First-principles data

trigonal Li3YBi2 [P-3m1] by DFT (r2SCAN) -> density of states within about 0.2 eV of the Fermi level 0.037 states/eV per atom